Q: What does r2SCAN give for ScRhNi2 (No. 123)?
A: The lowest optical phonon frequency at Γ (imaginary shown as negative) is 158.0 cm-1.

Task: estimate the r2SCAN result for Mg3Zn3SnO8 (No. 12) (in the Mg3Zn3GeO8 lattice).
Answer: lowest optical phonon frequency at Γ (imaginary shown as negative) 89.89 cm-1, mean clamped-ion dielectric constant 3.655 and isotropically averaged refractive index n(λ → ∞) 1.912

Q: What does HSE06 give for W2SiGe (P2/m)?
A: The lowest optical phonon frequency at Γ (imaginary shown as negative) is -123.3 cm-1.

Q: What does HISS+SOC give for K2CaPbO4 (P2/m)?
A: The lowest optical phonon frequency at Γ (imaginary shown as negative) is 83.20 cm-1.

Task: estimate the rVV10 result for GeAs4STe6 (No. 164).
Answer: lowest optical phonon frequency at Γ (imaginary shown as negative) -57.39 cm-1

Q: What does r2SCAN give for GeSiC2 (No. 115)?
A: The lowest optical phonon frequency at Γ (imaginary shown as negative) is 296.3 cm-1, the κ_l,avg (300 K) is 234.2 W/m·K, the lattice thermal conductivity perpendicular to the c axis at room temperature is 253.9 W/m·K, the κ_L along the c axis at room temperature is 194.9 W/m·K and the average κ_L at room temperature (isotopically pure) is 357.5 W/m·K.

Task: estimate the Stillinger-Weber (force field) result for Cd3Hg3S4Te2 (No. 156).
Answer: lowest optical phonon frequency at Γ (imaginary shown as negative) 26.00 cm-1

Task: estimate the HSE06 result for ilmenite-type ZnSnO3 (+2.4% strain applied along the [0001] axis).
Answer: lowest optical phonon frequency at Γ (imaginary shown as negative) 106.9 cm-1